Computed values

La18OTe35 (Pm), (001) face
functional: RPBE
remark: on the OTe8 side of (001), with the saddle 0.07 eV below the gas
barrier to splitting gaseous NH3 in RPBE: 0.00 eV

HoNi4In (F-43m), (100) surface
functional: RPBE
remark: on (100), N next to Ho, H to Ho and Ni
barrier to splitting gaseous NH3 in RPBE: 0.08 eV
barrier to splitting adsorbed NH3 in RPBE: 0.84 eV
transition-state energy for splitting NH3 in RPBE: 0.08 eV